Simulation summary

LiSbO3 (space group R3c)
functional: DFT-r2SCAN
shear modulus: 111 GPa
Young's modulus: 268 GPa

TbAgSb2 (space group P4/nmm)
functional: DFT-r2SCAN
shear modulus: 34 GPa
Young's modulus: 88 GPa

MgCuP2O7 (space group P-1, no. 2)
functional: r²SCAN+U
shear modulus: 64 GPa
Young's modulus: 163 GPa

TaBa3P3O (space group Pnma, no. 62)
functional: r²SCAN+rVV10
shear modulus: 18 GPa
Young's modulus: 48 GPa

TaZr4N4 (space group I4/m, no. 87)
functional: DFT-r2SCAN
shear modulus: 143 GPa
Young's modulus: 359 GPa

Zn2SiTe4 (space group I-4, no. 82)
functional: r²SCAN+rVV10
shear modulus: 24 GPa
Young's modulus: 60 GPa

boron oxide-I
functional: r²SCAN+U
shear modulus: 50 GPa
Young's modulus: 113 GPa
experiment: B2O3 (amorphous): Young's modulus = 17 GPa; B2O3 (amorphous, glass): shear modulus = 6.55 GPa (298 K)

PdPr2Si3 (space group P6/mmm, no. 191)
functional: DFT-r2SCAN
shear modulus: 66 GPa
Young's modulus: 163 GPa

NbTa3Li4O12 (space group R3, no. 146)
functional: DFT-r2SCAN
shear modulus: 86 GPa
Young's modulus: 211 GPa

pyrochlore Ru2Lu2O7
functional: DFT-r2SCAN
shear modulus: 99 GPa
Young's modulus: 258 GPa

Zn3Ta (space group Pm-3m, no. 221)
functional: DFT-r2SCAN
shear modulus: 83 GPa
Young's modulus: 210 GPa

CrGeO4 (space group C2/m, no. 12)
functional: r²SCAN+U
shear modulus: 130 GPa
Young's modulus: 329 GPa